| compound | symmetry | method | result | experiment |
|---|---|---|---|---|
| europium zirconium nitride (Eu4ZrN4) | R-3m | r2SCAN | D_calc 7.84 g cm⁻³; energy above the convex hull of competing phases 34 meV per atom; cohesive energy 5.06 eV/atom; DOS at the Fermi level 0.54 per eV per atom | - |
| CaUSb2 | R-3m | r2SCAN | D_calc 6.76 g cm⁻³; energy above the convex hull of competing phases -9 meV per atom; cohesive energy 4.09 eV/atom | - |
| aluminum titanium oxide (AlTi6O3) | P63/mmc | PBEsol | D_calc 4.93 g cm⁻³; DOS at the Fermi level 0.30 per eV per atom | - |
| Mn7SbO12As | Imma | r²SCAN+U | D_calc 5.01 g cm⁻³; energy above the convex hull of competing phases -14 meV per atom | density 5 g/cm³ (manganostibite, calculated from X-ray cell) |
| W4Nb4Ta14CsAs4 | P4/mmm | r2SCAN | D_calc 12.57 g cm⁻³; energy above the convex hull of competing phases 32 meV per atom; cohesive energy 6.98 eV/atom; DOS at the Fermi level 0.69 per eV per atom | - |
| MgCa3Li6P2N8 | Pm | r2SCAN | D_calc 2.83 g cm⁻³; energy above the convex hull of competing phases 37 meV per atom; cohesive energy 4.12 eV/atom | - |
| thallium zinc rhodium selenide (TlZnRhSe3) | R3m | r2SCAN | D_calc 7.35 g cm⁻³; energy above the convex hull of competing phases 36 meV per atom; cohesive energy 3.35 eV/atom | - |
| Al3NiBeBO8 | Pmc21 | r²SCAN+U | D_calc 4.08 g cm⁻³; energy above the convex hull of competing phases 20 meV per atom | - |
| K2Ti2O5 | C2/m | r2SCAN | D_calc 2.73 g cm⁻³; energy above the convex hull of competing phases 24 meV per atom; cohesive energy 5.70 eV/atom | - |
| Ag2Al6AsP3S4 | Pm | r2SCAN | D_calc 3.29 g cm⁻³; energy above the convex hull of competing phases 28 meV per atom; cohesive energy 4.05 eV/atom | - |
| α-nickel sulphide | - | r2SCAN | D_calc 5.37 g cm⁻³; energy above the convex hull of competing phases -24 meV per atom; cohesive energy 4.29 eV/atom | density 5.5 g/cm³ (NiAs type); NiS (phase not stated): cohesive energy 797 kJ/mol, or 4.13 eV per atom (heats of formation) |
| uranyl sulphate | P-1 | r²SCAN+rVV10 | D_calc 5.16 g cm⁻³; energy above the convex hull of competing phases 26 meV per atom; cohesive energy 5.63 eV/atom | UO2(SO4) (phase not stated): density 5.24 g/cm³ |